First-principles data

lautite (CuAsS), neutral S<sub>Cu</sub> defect, 24-atom cell, μ<sub>i</sub> = μ<sub>i</sub>(pure element) / LDA (remark: doubtful: it includes the strain energy of another functional's geometry) / defect formation energy 1.73 eV